First-principles data

compound	method	remark	effective work function [eV]
crystalline Zr3TiN4 on a-ZrO2, with 2 O/nm² at the interface	r2SCAN	a learned potential made the glass; this method failed its lab check	3.925